Calculated properties

Calculations on a substrate-free ZrO₂ film 6 cation layers thick, cut parallel to the (110) plane of the tetragonal P42/nmc crystal (atomic oxygen chemisorbed as peroxide, 2 per side in each 26 Å² surface cell, axes of the 3.6 × 3.6 × 5.2 Å cell) with PBEsol on r²SCAN+rVV10 geometries (remark: not checked against measurements) yield a specific surface energy (mean of both faces, relative to the crystal and free O2 at 0 K) of 1.65 J/m^2, a relative energy (references: bulk monoclinic P21/c and free O₂, 0 K) of 533.2 meV per cation, a total energy of the corresponding bulk phase relative to the bulk m-phase (P21/c) of 78.7 meV per cation, an adsorption energy per O atom as peroxide, relative to the bare film and O₂ (negative if favorable) of -0.143 eV and a magnitude of the vacuum potential step across the slab of 0.01 eV.

With PBEsol on r²SCAN+rVV10 geometries, we obtain for a free-standing (100) film of 6 cation layers cut from non-polar orthorhombic (Pbcn) Hf0.5Zr0.5O2 (indexed on a 4.9 × 5.7 × 5.2 Å cell, Hf and Zr in alternate planes, at +3% biaxial strain, bare) (remark: not checked against measurements) a specific surface energy (mean of both faces, relative to the equally strained crystal) of 1.59 J/m^2, a formation energy from unstrained monoclinic (P21/c) bulk of 698.7 meV per cation, an E_rel of the parent bulk at equal strain (ref. unstrained bulk m-phase, P21/c) of 177.7 meV per cation and a magnitude of the vacuum potential step across the slab of 0.00 eV.

Calculations on a freestanding (111)-oriented monoclinic HfO₂ (P21/c) thin film with a thickness of 5 cation layers (O → 2 Cl substitution, 1 per 49 Å² on each side) with PBEsol on r²SCAN+rVV10 geometries (remark: not checked against measurements) yield a specific surface energy (mean of both faces, relative to the crystal and free HCl and H2O at 0 K) of 0.92 J/m^2, a formation energy relative to bulk monoclinic P21/c and gas-phase HCl and H₂O at 0 K of 279.8 meV per cation, a ΔE_rxn per O exchanged for 2 Cl (clean-slab reference, HCl consumed, H₂O formed, negative if favored) of -1.452 eV and a magnitude of the vacuum potential step across the slab of 0.00 eV.